Simulation summary

With rev-vdW-DF2, we obtain for the reaction AlH2(dmap)* → AlH(dmap)* + H* on Al-terminated θ-CuAl2(001) (dmap: 1-dimethylamino-2-propoxide) (remark: this method missed its lab check) an activation barrier from the adsorbed reactant of 0.65 eV and an energy of the transition state relative to the gas-phase reactant of -1.61 eV.